Computed values

At the PBEsol ΔSCF on r2SCAN+rVV10 geometries level, a C atom (in C4H12NSi; bonded to 3 H and N; one of 2 alike) of reacted SiMe2(NMe2)2 (split into C4H12NSi (on Ge and Si) and C2H6N (on Si)) on bare Si0.5Ge0.5(100), with buckled dimers (p(2×2)) (coverage 0.82 per nm²) (remark: its lab check passed, but had no case like this; one random arrangement of the alloy; other products may be lower) shows a C 1s binding energy (referenced to the vacuum level of the adsorbate-free surface, calibrated to one measured line) of 290.80 eV.

According to HSE, the vacancy–N complex (V_O–N_O) in A-type La₂O₃ (most stable configuration of each charge state) (remark: the supercell may bias an open shell's anisotropy; not checked against measurements) has a defect level E(0/-1) − E_v, hydrostatic strain with ΔV/V₀ = -1.5% of 4.367 eV, a defect level E(0/-1) − E_v, hydrostatic strain with ΔV/V₀ = +1.5% of 4.283 eV, a thermodynamic transition level ε(0/-1) relative to the valence band maximum under -2% biaxial strain in the (001) plane of 4.277 eV, a thermodynamic transition level ε(0/-1) relative to the valence band maximum under +2% biaxial strain in the (001) plane of 4.256 eV, a defect level E(0/-1) − E_v in the most stable orientation, uniaxially stressed along [100] to -1% strain of 4.290 eV and a defect level E(0/-1) − E_v in the most stable orientation, uniaxially stressed along [100] to +1% strain of 4.309 eV.